Compound & Space group & Case & Method & Remark & Result \\
\hline
the gas-phase dissociative ionization e⁻ + AuMe(NH3) → Au(NH3) + CH3⁺ + 2 e⁻ & - & - & r2SCAN-D4//ωB97X-D3(BJ) & not checked against measurements & thermodynamic threshold (T = 0 K) 13.40 eV \\
Ru-Al compound Ru2Al3 & I4/mmm & random distribution of aluminum vacancies, concentration 20% on the aluminum sublattice, 12.0 per 100 sites overall, frozen ions, orientationally averaged & LDA + Kubo-Greenwood on PBEsol geometries & not checked against measurements; the lattice partly rebuilt itself on relaxing; a cell changed shape, which a film might not allow; not fully relaxed & residual electrical resistivity 184 micro-ohm cm; residual resistivity per unit defect concentration 15 μΩ cm per % of sites \\